DFT results

SCAN predicts that TiNb2Hf2C5 (I4mm) (under 2 GPa pressure) has a V/N of 11.3 Å3/atom.